Calculated properties

Within r²SCAN+rVV10, a sheet of MoS₂Se₂Sn in Pm, no. 6 (1-layer) is found to have a workfunction of 5.99 eV.

The (100) surface plane of CGeSi₂ in Pmn2₁, no. 31 (5.1 Å thin film) was studied in PBE (remark: doubtful: it includes the strain energy of another functional's geometry), where its γ_surf equals 1.23 J m⁻².

Within PBEsol, the (112̄0) surface plane of IrRu in R3̄m, no. 166 (4.0 Å thin film) is found to have a γ_surf of 3.30 J m⁻².

IrPtGe2 in Pmn21 was studied in r2SCAN, where its mean density of states in a window of roughly ±0.4 eV centred on EF equals 0.162 states/eV per atom.

A chlorine atom occupying a sulfur lattice site in zirconium carbosulfide MAX phase (1-in-8 replacement) was studied in PBEsol, where its energy of substitution equals 1.20 eV.

The (112̄0) surface plane of ordered Cd₀.₅Zn₀.₅S in R3m, no. 160 (6.0 Å thin film) was studied in HSE06@PBE, where its EA equals 3.74 eV.

Within MACE-MPA-0+D3(BJ) (machine-learned potential), a neutral oxygen monovacancy (site 2 of 2) in ordered Mg₀.₅Zn₀.₅O in Pmc2₁, no. 26 (32-atom simulation cell, with respect to the elemental phases) is found to have a formation energy of 5.37 eV.

A sheet of Br₂I₄Na₂Re was studied in r2SCAN, where its magnetic moment per atom equals 0.33 μ_B/atom.

Within PBE, the (110) surface of zinc-blende GaP in F-43m (7.8 Å film) is found to have an avg. NN distance rNN of 2.357 Å, a film thickness (nucleus to nucleus) of 6.275 Å and a smallest interatomic separation of 2.345 Å.

Within HSE06, the (001) surface plane of alpha-cristobalite silica (8.8 Å thin film) is found to have a calculated band gap Eg of 5.31 eV. In the lab, bulk SiO2 (quartz, P3121) shows a band gap of 9.0 eV (approximate).

A magnesium atom occupying a sodium lattice site in ilmenite-type sodium bismuthate (1-in-6 replacement) was studied in LAK (remark: doubtful: it includes the strain energy of another functional's geometry), where its energy of substitution equals -2.15 eV.

Within PBE, the (112̄0) surface plane of RhRu in R3̄m, no. 166 (8.0 Å thin film) is found to have a workfunction of 4.14 eV.